| compound | space group | functional | result |
|---|---|---|---|
| KCa2Ta3O10 | P21/c | DFT (r2SCAN) | formation energy -3.18 eV/atom |
| ZnBeS2 | Cm | DFT (r2SCAN) | energy above competing phases 23 meV/atom |